cobalt (Co) (P6$_3$/mmc, #194), step along [0001] on the (10-10) surface, unreconstructed, one layer high by LDA on rescaled PBEsol geometries (remark: not checked against measurements; not resolved from the numerical error) => inverse-square step repulsion constant A (A/w² contribution to the step energy per length at separation w) 35 meV Å